HfZrO4 (HZO) (#7), complex of a Sc-on-Hf substitution and a Si-on-Hf substitution, polar orthorhombic phase, Hf and Zr in alternate (001) planes, charge -1, C1 symmetry, local vibrational mode: the 2nd highest of 3, mainly a stretch of O-Si by HSE06 at r²SCAN's lattice (remark: its lab check passed, but had no case like this; the structure may be metastable in r2SCAN) -> harm. freq. 887 cm^-1